Simulation summary

| Crystal | System | Theory | Isotropic ¹³C hyperfine coupling a [MHz] | Axial ¹³C hyperfine coupling b (A∥ = a + 2b) [MHz] | Net spin on the atom (in its Voronoi cell) [electrons] | Net s spin on the atom (in its PAW sphere) [electrons] | Net p spin on the atom (in its PAW sphere) [electrons] |
|---|---|---|---|---|---|---|---|
| 4H-SiC | complex of a boron substitutional on silicon and a missing carbon atom, 4H polytype, charge 0, spin 1/2, on the hexagonal site of C and the quasi-cubic site of Si, about Cs symmetry, nucleus: C with 4 Si at 1.87 to 1.88 Å, 1.88 Å from the atom with the most spin | hybrid DFT (HSE06) | 14.0 | 3.59 | 0.039 | 0.002 | 0.014 |